La2Fe14B (P42/mnm): theory against experiment

### Density
| source | value | notes |
|---|---|---|
| experiment | 7.4 g/cm³ | - |
| r2SCAN | 7.43 g/cm³ | calculated |